CdHg2SeTe2 [Cmc21], (010) surface, 3.9 Å film / DFT-r2SCAN / surface energy σ: 0.2 J m⁻²
Heusler ScCu2Ga [Fm-3m], W dopant on a Sc site, 1 out of 8 / HSEsol / mean density of states in a window of roughly ±0.4 eV centred on EF: 0.235 states/eV per atom
Ti2SbTe2 [R-3m], freestanding sheet, 3 ML / rVV10 / computed band gap: 0.0 eV
MgHf4S8 [C2/m] / DFT-HSE06 / mean density of states in a window of roughly ±0.4 eV centred on EF: 0.293 states/eV per atom